First-principles data

formula  symmetry  system  functional  mean distance to the nearest neighbour [Å]  distance between the film's outermost nuclei [Å]  shortest distance between two atoms [Å]
CaCuSn(100)  P4/nmm  d_slab = 11.1 Å  DFT-r2SCAN  2.748  9.230  2.553